GeAsSe (space group Pnna), nanosheet, 2 layers thick by hybrid DFT (HSE06) → calculated minimum vertical band gap 2.554 eV
ZnCd3Te3Se (space group R3m) by PET-OMAD-S (machine-learned potential) → E_form -0.42 eV/atom
ZrHfSe4 (space group C2/m) by r2SCAN+rVV10 (remark: doubtful: it includes the strain energy of another functional's geometry) → E_form -1.56 eV/atom
CdCs4AsP (space group R3m), zinc-on-cadmium substitution (Zn_{Cd}), 1 in every 4 substituted by DFT-PBEsol → a-axis length 6.165 Å, c-axis lattice parameter 28.13 Å, average distance from the impurity site to the 2 nearest atoms 2.255 Å, ΔV_atom/V_atom -1.263 %
Pb4Si4C5Ge3 (space group Pm) by r2SCAN+SOC (remark: doubtful: it includes the strain energy of another functional's geometry) → E_form 0.70 eV/atom
Pb7La3 (space group Cmmm), (010)-oriented surface, film thickness 13.0 Å by DFT (r2SCAN) → surface energy γ 0.65 J/m2
AlGaP2 (space group P3m1) by DFT (LDA) (remark: doubtful: it includes the strain energy of another functional's geometry) → E_form -0.51 eV/atom
W4S7Se (space group P3m1), chlorine-on-sulfur substitution (Cl_{S}) (site 1 of 7), 1 in every 28 substituted by DFT-PBE (remark: doubtful) → total magnetic moment per cell 0.245 μ_B, max. atomic spin moment m_s 0.046 μ_B
MoWS4 (space group Pmmn), nanosheet, 1 ML by HSE06@PBE → ionization energy 5.99 eV
InAuTe2 (space group P3m1) by DFT-PBEsol → a-axis length 4.538 Å, c-axis lattice parameter 7.342 Å, calculated density 7.191 g/cm3, average nearest-neighbour interatomic distance 2.744 Å, shortest interatomic contact 2.660 Å
Ga3PAsSb (space group P3m1) by DFT-PBE → E_form -0.25 eV/atom
GaInO3 (space group R3c) by DFT-PBEsol → bulk modulus 176 GPa
Nb2BiTaLi4O12 (space group R3) by DFT-PBEsol → bulk modulus 118 GPa
bismuth selenochloride (space group Pnma), neutral vacancy on the selenium sublattice (V_{Se}), 24-atom cell, μ_i = μ_i(pure element) by PET-OMat-S (machine-learned potential) → formation enthalpy 1.45 eV
V2ZrN3 (space group P-3m1), (10-10)-oriented surface, film thickness 5.2 Å by DFT-PBE → density of states N(E) averaged over approximately E_F ± 0.2 eV 0.493 states/eV per atom
ZnCd2SeTe2 (space group Imm2), (010)-oriented surface, film thickness 4.3 Å by DFT-PBE → ionization energy 5.07 eV
rhombohedral bismuth triiodide, nanosheet, 2 layers thick by r2SCAN+D3(BJ) → EA 3.86 eV
Hf3ZrN4 (space group P4/mmm), neutral N vacancy (next to 2 Hf and 4 Zr), 32-atom cell by DFT (r2SCAN) → density of states N(E) averaged over approximately E_F ± 0.4 eV 0.281 states/eV per atom
Ca2Co2O5 (space group Pbam), Zn substituting for Co, 1 in 8 by DFT-PBEsol → density of states N(E) averaged over approximately E_F ± 0.4 eV 0.555 states/eV per atom, DOS spin polarization near E_F -64.62 %, total magnetic moment per cell 16.04 μ_B, max. atomic spin moment m_s 1.703 μ_B
SnCuO2 (space group P4/nmm), (100) surface, 7.7 Å film by DFT-PBEsol → average nearest-neighbour interatomic distance 2.014 Å, distance between the top and bottom atomic planes of the slab 5.949 Å, shortest interatomic contact 1.872 Å
cesium hexachlorogermanate (space group Fm-3m), (111)-oriented surface, film thickness 5.7 Å by DFT-PBE → calculated E_g 2.54 eV
InAgTi2 (space group P4mm), (110)-oriented surface, film thickness 9.3 Å by DFT (LDA) → average nearest-neighbour interatomic distance 2.671 Å, distance between the top and bottom atomic planes of the slab 7.811 Å, shortest interatomic contact 2.559 Å
2H-silicon carbide (space group P63mc), (10-10)-oriented surface, H-passivated thin film, t = 10.7 Å by DFT (r2SCAN) → calculated minimum vertical band gap 3.501 eV [measured: bulk SiC (3C, F-43m): smallest direct gap = 6.0 eV (298 K)]
Hf3C2N (space group C2/m) by DFT-PBEsol (remark: without LO-TO splitting) → top zone-centre optical mode 697 cm-1
ThCu2 (space group P6/mmm) by DFT-PBEsol → density of states N(E) averaged over approximately E_F ± 0.4 eV 0.715 states/eV per atom, G_VRH 37.30 GPa, Young's modulus E in the Hill approximation 100.3 GPa, elastic modulus C11 179.7 GPa, elastic modulus C12 96.72 GPa, elastic modulus C13 79.77 GPa
EuAl4 (space group I4/mmm) by DFT-PBE → cell volume per atom 21.1 Å^3/atom
SbVC2 (space group R3m), nanosheet, 4 layers thick by PBE+D3(BJ) → average nearest-neighbour interatomic distance 1.999 Å, thickness d from the bottommost to the topmost atom 24.13 Å, average layer-to-layer distance 6.902 Å
CsI, (001) film, about 8 Å thick, with Tl for the outermost Cs by DFT (r2SCAN) → ionization energy 6.03 eV
cobalt arsenide (space group Pnma), (010)-oriented surface, film thickness 7.0 Å by DFT-PBE → surface energy γ 1.23 J/m2
Ta2VC3 (space group Immm), (010) surface, 8.7 Å film by DFT-PBE (remark: doubtful) → density of states N(E) averaged over approximately E_F ± 0.2 eV 0.383 states/eV per atom
Li2NaRbO2 (space group Pmn21) by SevenNet-0 (machine-learned potential) → Debye temperature (elastic) 319.4 K
CV2 (space group P-3m1), (11-20) surface, 7.2 Å film by DFT (LDA) (remark: doubtful: it includes the strain energy of another functional's geometry) → surface energy γ 3.85 J/m2